Computed values

Calculations on CdCa3O4 (space group #221) with LAK (remark: doubtful: it includes the strain energy of another functional's geometry) yield a mixing enthalpy with respect to Fm-3m CdO and Fm-3m CaO of -11.26 meV per atom.